Simulation summary

DFT-r2SCAN predicts that CuRuFeMnTi2 [P4/nmm] has a calculated density of 7.59 g cm⁻³, a formation energy with respect to competing phases of 32 meV/atom, an E_coh of 4.94 eV atom⁻¹ and a density of states at the Fermi level of 0.42 per eV per atom.

r2SCAN+DMFT at 600 K with a fixed double counting gives Mg3MnCoNi [F-43m] (double counting: fixed, bands: r2scan, kelvin: 600) a spectral weight on magnetic ions normalised to the total at the poorer edge of the DMFT energy gap, assigned 0 if there is no gap or a broad band sets it of 0.00 %.

DFT-r2SCAN predicts that SnBiBaF7 [Pca21] has a calculated density of 5.97 g cm⁻³, a formation energy with respect to competing phases of 12 meV/atom and an E_coh of 4.41 eV atom⁻¹.

DFT-r2SCAN gives GaY4N5 [Pmn21] an average volume per atom of 14.1 Å^3/atom.

DFT-r2SCAN predicts that Ga3Zn2Cu3S8 [P-4] has a B0 of 84 GPa.

DFT-r2SCAN gives FeRuSi [Cmcm] a calculated density of 8.23 g cm⁻³, a formation energy with respect to competing phases of 103 meV/atom, an E_coh of 5.56 eV atom⁻¹ and a density of states at the Fermi level of 0.59 per eV per atom.

derived from the RPA on the spins' coupling (on r2SCAN+U's orbitals) gives Fe2Mo3O8 [P63mc] an EFM − E_AFM for the lowest antiparallel configuration (RPA) of 8 meV per magnetic atom.

r2SCAN+rVV10 gives BiRhRuO6 [P1] a magnetization M of 0.08 μB per atom.